DFT results

Compound	Symmetry	System	Method	Remark	Result
Ti2AlC	P63/mmc	Na migration by the vacancy mechanism, on Al's site, paired with a vacancy of Al	r²SCAN	a structure wasn't relaxed in its final electronic state	magnetic moment of Na (at the transition state) 0.13 μB; relaxation volume (at the transition state) 9.7 Å³; shortest Na-Ti distance (at the transition state) 2.89 Å; shortest Na-Al distance (at the transition state) 3.11 Å
WSi2	I4/mmm	added Na atom, having taken the site of one Si, which it pushed off	r²SCAN	-	magnetic moment of Na 0 μB; relaxation volume 22.8 Å³; shortest Na-Si distance 2.22 Å; shortest Na-W distance 2.50 Å